The etch step (*O)3SiF + H(g) → (*O)2SiHF + *O• (H• breaking the Si-O back bond, from the Si side) on α-cristobalite SiO2(101) with 4.9 F per nm² (1.63 nm² cell) was studied in HSE06-D3(BJ)//r2SCAN+rVV10 (remark: this method missed its lab check on barriers; a lower path may exist; semilocal DFT tends to lower or remove radicals' barriers; the saddle may be that of another motion), where its barrier height ΔE‡ above the adsorbed pre-reaction complex equals 1.93 eV and its overall activation barrier ΔE‡ (largest uphill difference between any state and a subsequent one) equals 1.93 eV.
Si at a Σ = 13 (431)[$\bar{1}$11] symmetric tilt GB in body-centred cubic W (1 solute atom per 1.02 nm²) was studied in r2SCAN (remark: only its sign was checked against measurements), where its Rice-Wang embrittlement energy per solute atom, signed negative for embrittlers and positive for cohesion enhancers, solute at its lowest-energy site on either fracture surface equals -1.05 eV and its areal change in separation energy caused by the solute, for the most favorable site on either fracture surface equals -0.16 J/m^2.
Within r2SCAN+rVV10, the band of the bend of CH bonded to two C and two Mo (mixed with the bend of CH bonded to two C and Mo; the 2nd highest in wavenumber of 5 such; 2 modes per cell) at the reacting site after the step C5H5* → C5H4* + H* (earlier: Cp is adsorbed alone) on pristine Mo(110) slab (A$_{cell}$ = 1.1 nm²) (remark: the product may have lower forms) is found to have a contrib. of named motion to band of 43 %.
C on O's site in HfZrO4 [Pc] (polar orthorhombic phase, Hf and Zr in alternate (001) planes, charge +3, at a 4-fold site of O, C1 symmetry, local vibrational mode: the 2nd highest of 2, an asymmetric O-C-O stretch) was studied in r2SCAN, where its fractional contribution of the defect's carbon atom to the kinetic energy of the mode equals 0.66, its normalized kinetic energy distribution (KED) weight in the mode for a neighboring O atom 1.40 Å away from the defect's C equals 0.17 and its normalized kinetic energy distribution (KED) weight in the mode for a neighboring O atom 1.39 Å away from the defect's C equals 0.14.
Within PBEsol (partly with r2SCAN force constants) + T-matrix and Boltzmann transport, Cl on O's site in rutile SnO2 [P42/mnm] (charge +1, no free-carrier scattering, averaged over directions) (remark: the same calculation in r2SCAN missed its lab check on dopants that give free carriers; the defect's scattering is probably a little low) is found to have a defect concentration for a 10% reduction in lattice thermal conductivity at room temperature of 4.4e+19 cm^-3 and a defect concentration for a 50% reduction in lattice thermal conductivity at room temperature of 6.8e+20 cm^-3.
Within RPBE, an O DB with two Hf back bonds near the amorphous HfO$_{2}$/monolayer WSe$_{2}$ interface (1.5 Å into the amorphous HfO2 from interface 1, total charge 0, reaction: O-H + H′2 → O-H′ + HH′) (remark: one path at one site in one model; HSE06 and r2SCAN have different tops; not checked against measurements) is found to have a ΔE‡ (forward) of 3.51 eV and an activation energy of the reverse reaction of 3.46 eV.
Within CCSD(T) with measured sublimation enthalpies, the reaction 1/3 AlH3(N(CH3)3)(g) + 1/4 [CuCl]4(g) → Cu(s) + 1/3 AlCl3(g) + 1/3 N(CH3)3(g) + 1/2 H2(g) is found to have a Δ$_{r}$H(298 K) of -0.79 eV.
Within rev-vdW-DF2//r2SCAN+rVV10, the etch step *NH + HF(g) → F (held as an anion, near the surface but with no covalent bond to it) + *NH-H (HF splitting its H-F bond) on AlN(10-10), with one NH2 on each top Al and one H on each top N (0.93 nm² cell) (remark: not checked against measurements; other bonds change too) is found to have an energy of the product state with respect to the non-interacting reactants of -1.07 eV.
Hf-substituted GaN (P63mc, Ga-site dopant fraction 1.39%, dopant density 6.1×10²⁰ cm⁻³) (non-SOC calculation, ordered array of neutral impurities, host at its undoped r2SCAN lattice constants) was studied in r2SCAN (remark: the same calculation in HSE06 missed its lab check), where its computed band gap change of the undoped host at the same electron concentration in a jellium background equals -0.012 eV, its absorption-edge blueshift for the pristine host with as many added electrons and a uniform compensating background equals 1.079 eV, its conductivity effective mass of the undoped host with an equal electron concentration in jellium equals 0.370 m₀ and its intraband plasma frequency of the pure host at equal electron doping with a homogeneous neutralizing background equals 1.51 eV.
Within a mean-field microkinetic model on r2SCAN+rVV10//rev-vdW-DF2 (worse than guessing on published processes), thermal ALD of CuAl2 on Al-terminated θ-CuAl2(001) from Cu(P(CH3)3)Cp, then AlI3, then H2 (doses: 10 Pa for 2 s then 100 Pa for 10 s then 100 Pa for 10 s, with 5 s purges) (remark: this model missed its lab check; the precursor already loosens a ligand as it lands; the model has no sink for the precursor's carbon, so any that stays limits growth; saturation is unsure, as dense layers rebuild the surface; no growth of CuAl2, with solid C favoured; that may be false, as this functional puts deposition too far uphill; a gap in growth may be false, as a full layer can jam in the model) is found to have a net Al GPC at 300 °C of 0.00 atoms/nm² and a net Cu GPC at 300 °C of 0.00 atoms/nm².
P on Si's site next to interstitial H in ZrSiO4 [I41/amd] (in its lowest form at each charge) was studied in HSE06 (remark: not checked against measurements), where its minimum principal component of the elastic dipole tensor, charge state -2, Fermi level at the valence band maximum (positive for expansion) equals 5.8 eV, its intermediate principal value of the elastic dipole tensor (positive = expansive) for charge state -2, Fermi level at the VBM equals 9.3 eV and its highest elastic dipole principal value for the defect with charge -2, Fermi level at the top of the valence band (expansion positive) equals 28.7 eV.
The indium–titanium complex (In$_{\mathrm{Ga}}$–Ti$_{\mathrm{Ga}}$) in monoclinic Ga$_{2}$O$_{3}$ (net charge +1, at the Ga lattice position having 6 O atoms 1.94 to 2.07 Å away) was studied in r2SCAN (remark: such values missed their lab check), where its initial-state O 1s core-level binding energy shift relative to the pristine crystal for an atom 3.3 Å from the defect center equals 0.97 eV, its initial-state ΔE$_{B}$(O 1s), defective minus perfect crystal, for a single atom 3.4 Å from the defect centre (lower signed value of 2 site types there) equals 0.23 eV, its initial-state O 1s core-level binding energy shift relative to the pristine crystal for an atom 3.4 Å from the defect center (higher value of 2 inequivalent site types at that distance) equals 0.44 eV, its initial-state O 1s core-level binding energy shift relative to the pristine crystal for an atom 3.5 Å from the defect center equals 0.27 eV and its initial-state O 1s core-level binding energy shift relative to the pristine crystal for an atom 3.7 Å from the defect center equals 0.50 eV.
Within LAK on r2SCAN geometries, an O atom (bonded to 1 In, 1 Ga and 1 Zn; to 2 In, 1 Ga and 1 Zn without the defect; 2.44 Å from the defect) at an O vacancy (charge +2; the missing O was bonded to 1 Ga and 2 Zn; nearest metals Zn at 2.1 Å, Ga at 2.1 Å, Zn at 2.9 Å, In at 2.9 Å and Ga at 3.1 Å) in amorphous InGaZnO4 (cooled at 3 K/ps) (remark: such values missed their lab check; a learned potential made the glass; includes a lasting rearrangement of the glass) is found to have a ¹⁷O NMR quadrupolar coupling parameter C_Q of -3.89 MHz.
Within optB86b-vdW, monolayer GaSe-type AlSe on a polar monolayer of CuInP2Se6 (√3×√3 on 1×1 cells, rotated by 30°, the polar layer strained to fit, the polar layer's dipole towards GaSe-type AlSe, which lies on its side with the Cu) (remark: not checked against measurements) is found to have a valence band maximum with respect to the top-surface vacuum level of -5.607 eV and a conduction band edge with respect to the vacuum level above the slab of -4.639 eV.
Within r2SCAN, an O atom (bonded to 3 Ga; 2.69 Å from the defect) at an O vacancy holding one H (charge +1; as H on metal; the missing O was bonded to 2 Ga; nearest metals Ga at 1.8 Å, Ga at 2.0 Å, Ga at 2.7 Å, In at 3.3 Å and In at 3.6 Å) in indium gallium oxide (amorphous, 1 In per 2 Ga) (remark: not checked against measurements; a learned potential made the glass; without the cell's charged background, about 0.2 eV higher per unit of positive charge; with the core hole its sign may differ) is found to have an initial-state O 1s core-level binding energy shift relative to the O average in the defect-free film of 0.37 eV and an initial-state O 1s core-level binding energy shift relative to the same atom in the defect-free structure of 0.21 eV.
a single hydrogen adatom supported on monolayer SnS$_{2}$ in the 1T phase was studied in rev-vdW-DF2 (remark: the same calculation in r2SCAN+rVV10 missed its lab check on barriers), where its lowest hopping diffusion barrier equals 0.418 eV.
Within PBEsol on r2SCAN geometries, an extra W atom in fluorosilicate glass (SiOF) with 7% F (defect charge +3, E$_{F}$ at mid-gap, mean over cells (lowest-energy site in each)) (remark: not checked against measurements; the glass is a bond-switching model) is found to have a solution energy relative to bulk W of 10.30 eV and a solution energy relative to a free W atom of 1.15 eV.
Within r2SCAN on HSE06 geometries, the calcium–vacancy complex (Ca$_{\mathrm{Zr}}$–V$_{\mathrm{O}}$) in m-ZrO$_{2}$ (charge +1, spin 1/2, on the O site with 3 Zr at a mean 2.09 Å, about C1 symmetry, nucleus: O with 3 Zr at 2.03 to 2.17 Å, 2.96 Å from the atom with the most spin) (remark: this charge is never the stable one; in a test radical the isotropic part was over 25% off the all-electron value) is found to have an isotropic ¹⁷O hyperfine constant A$_{iso}$ of -4.19 MHz and an anisotropic ¹⁷O hyperfine coupling constant b (A∥ = a + 2b) of -4.73 MHz.
Within harmonic transition-state theory on optB88-vdW//rev-vdW-DF2, the reaction CCHCC* → CCHC* + C* on Si-terminated HfSi(210) (axes b < c < a) (remark: the same calculation in rev-vdW-DF2 missed its lab check on barriers; the surface itself rearranges) is found to have a log10 of the site-normalized backward rate constant in s⁻¹ at unit coverages, 300 °C of 3.9.
Within r2SCAN+rVV10, Ru(η5-C5H5)2 on clean IrO$_{2}$ (110) (molecular adsorption, coverage 0.83 nm⁻²) (remark: partly dissociated, with a bond stretched by over 18%; distant slab atoms move, so it may depend on the cell's size; the thin slab distorts) is found to have a shortest adsorbate–surface Ru–Ir distance of 2.43 Å, a shortest adsorbate–surface Ru–O distance of 1.99 Å, a shortest adsorbate–surface C–Ir distance of 2.12 Å, a shortest adsorbate–surface C–O distance of 1.45 Å, a largest change in Ru–C bond distance upon adsorption of 1.662 Å and a maximum adsorption-induced C–C bond length change of 0.131 Å.
Within RPBE//rev-vdW-DF2, the reaction H2* → 2 H* on Al-terminated γ-TiAl(110) precovered with 4.4 N(CH3)2 per nm² (lateral cell area: 1.37 nm²) (remark: the saddle is mainly another motion than the bond's breaking) is found to have a reverse E$_{a}$ relative to isolated adsorbed products of 2.09 eV and an E$_{TS}$ relative to the gas-phase reactant of 0.89 eV.
a dangling bond of Si3≡Si• type near the Si(001)/Al$_{2}$O$_{3}$ interface (0.9 Å into the Si from interface 1, the upper (001) face of Si against Al2O3, total charge 0, reaction: Si• + H2 → Si-H + H) was studied in r2SCAN+rVV10 (remark: one path at one site in one model; the bonds that change differ from those named; the same calculation in HSE06 missed its lab check), where its ΔE of reaction, isolated reactants to isolated products equals 1.48 eV.
Within PW6B95-D3(BJ)//ωB97X-D3(BJ), the product complex of the gas-phase abstraction Rh(EtCp)(CO)2 + F → Rh(cyclo[C(CHCH3)CHCHCHCH])(CO)2 + HF (spin-1/2 state) (remark: not checked against measurements) is found to have a relative enthalpy at 298 K (vs. separated reactants) of -225.5 kJ mol⁻¹.
Within r2SCAN, Al substituting for Co at the coincidence interface of Si-terminated CoSi2(111) with bcc Ta(110) (interfacial solute density of one atom per 1.22 nm², 5:8 surface cells in coincidence at 24.7°, tantalum layer strained by 0.5% and -1.5%) (remark: not checked against measurements; an idealized interface, with no sites tried inside the Ta; the conductor would break within itself first) is found to have a ΔE$_{seg}$^FS from substitutional bulk CoSi$_{2}$ sites, solute on the Ta fracture surface (negative = bound) of -1.00 eV.